Calculated properties

GGA-PBEsol run on Ti4W in R-3m finished: formation energy from the elements = 0.0 eV/atom